First-principles data

We ran r2SCAN on the (100) face of tetragonal CaGd2ThAs4 (I4/mmm) and found that its specific surface energy is 0.7 J/m².
We ran r2SCAN on the (100) face of orthorhombic Y2Au6Cd (Immm) and found that its specific surface energy is 1.1 J/m².
We ran r2SCAN on the (111) surface of Rb3As4OBr4Cl2F7 (P1) and found that its specific surface energy is 0.1 J/m².
When the (21-31) face of hexagonal Ti3Ru3As2P (P-62m) is calculated with r2SCAN+rVV10, the specific surface energy is 2.0 J/m².
We ran r2SCAN on the (221) face of tetragonal Cs4VSe4 (P42/nmc) (remark: perhaps lowered by a distortion) and found that its specific surface energy is 0.2 J/m².
When the (110) face of monoclinic Y3ScSi4O14 (P2) is calculated with r2SCAN, the specific surface energy is 1.1 J/m².
We ran r2SCAN+rVV10 on the (110) face of triclinic RbSbTeSe (P1) and found that its specific surface energy is 0.2 J/m².
We ran r2SCAN on the (100) face of orthorhombic Ga2AlP3 (Pmma) and found that its specific surface energy is 0.5 J/m².
We ran r2SCAN on the (112) face of orthorhombic CsSnBi (Imm2) and found that its specific surface energy is 0.2 J/m².
When the (011) surface of CaRuIr (Imma) is calculated with r2SCAN, the specific surface energy is 1.5 J/m².
We ran r2SCAN+rVV10 on the (101) surface of OF (C2/c) and found that its specific surface energy is 0.1 J/m².
We ran r2SCAN on the (111) surface of LuHf3Be4Ge4 (Fmm2) and found that its specific surface energy is 1.7 J/m².
We ran r2SCAN on the (210) surface of CdGaAlSiAs4 (Pc) and found that its specific surface energy is 0.6 J/m².
When the (210) face of tetragonal Cd4BeTe5 (I-4) is calculated with r2SCAN+rVV10, the specific surface energy is 0.4 J/m².
We ran r2SCAN on the (11-22) surface of Al2Ti2SnGeSiO13 (P3) (remark: may be polar) and found that its specific surface energy is 1.5 J/m².
When the (30-32) face of hexagonal Zr3Rh2IrIn3 (P-6) is calculated with LDA, the specific surface energy is 1.8 J/m².
When the (331) face of cubic Y2NiIr (Fm-3m) (spin polarization neglected) is calculated with r2SCAN, the specific surface energy is 1.4 J/m².
We ran r2SCAN on the (401) face of monoclinic GeB2As4O11 (C2) (remark: perhaps lowered by a distortion) and found that its specific surface energy is 0.4 J/m².
When the (12-32) face of rhombohedral Ba6N2Se3 (R-3c) is calculated with r2SCAN, the specific surface energy is 0.5 J/m².
We ran r2SCAN on the (001) face of tetragonal SmNiBC (P4/nmm) (spin polarization neglected) and found that its specific surface energy is 1.4 J/m².
When the (30-31) surface of AcIn3 (P63/mmc) is calculated with r2SCAN+rVV10, the specific surface energy is 0.9 J/m².
We ran r2SCAN+rVV10 on the (001) face of monoclinic CH3BO2N2 (P21) and found that its specific surface energy is 0.2 J/m².
When the (031) face of orthorhombic K2PdPoSe (Imm2) is calculated with r2SCAN+rVV10 (remark: may be polar), the specific surface energy is 0.5 J/m².
We ran r2SCAN+rVV10 on the (311) face of cubic ordered Ga0.25Al0.75Sb (P-43m) and found that its specific surface energy is 0.8 J/m².